Simulation summary

1. SnPb2Mg3Se6 (C2/m): PET-OMat-S (machine-learned potential) bulk modulus B 54 GPa
2. ordered TiTa0.5Nb0.5Ru2 (#123), Ru_Ta⁰, vs. pure elements, 32 atoms/cell: GGA-PBE defect formation enthalpy ΔHf 0.94 eV
3. Ga6P2NAs3 (P31m): GFN1-xTB (tight binding) atomic volume 21.3 Å3/atom
4. ordered Sn0.5Ge0.5Te0.5Se0.5 (#6): PET-MAD-S 1.6 (machine-learned potential) (remark: doubtful: it includes the strain energy of another functional's geometry) E_form -0.20 eV atom⁻¹
5. ordered In0.75Ga0.25As (#8): GGA-PBEsol lattice parameter a 14.03 angstrom, cell parameter along the b axis 4.226 angstrom, c-axis lattice parameter 7.333 angstrom, theoretical density 5.538 g/cm3, average nearest-neighbor distance 2.543 angstrom, conventional unit cell angle β 99.96 °
6. ReSTe (#119), V_Te⁰, 24 atoms/cell: HSEsol (remark: doubtful) total spin magnetic moment of the cell 0.500 μ_B, highest spin magnetic moment among all atomic sites 0.375 μ_B
7. YSc3In4O12 (#146): GGA-PBE electron effective mass m* 0.39 mₑ
8. Pb2TeS (P4/mmm), (110) surface, 12.6 Å film: rev-vdW-DF2 calculated E_gap 0.52 eV